Computed values

We ran r²SCAN+rVV10 on SrO-terminated tetragonal SrTiO3(001), hydroxylated and reconstructed, with bridging OH (two Sr each) and lattice OH, plus 3.3 adsorbed HCl per nm² (cell area 1.21 nm²) (remark: a rebuilt layer, which a real surface needn't reach) and found that its mean Bader charge before modification of surface Sr bonded to 1 Cl of the added atoms is 1.63 e, its q_Sr from Bader analysis, averaged over surface Sr with 1 bonded added Cl, after modification is 1.62 e, its average initial length of the Sr–O back bonds left unbroken by the modification, for surface Sr atoms that bond to 1 added Cl is 2.614 angstrom and its average length of the unbroken Sr–O back bonds after surface modification, for surface Sr atoms with 1 added Cl attached is 2.599 angstrom.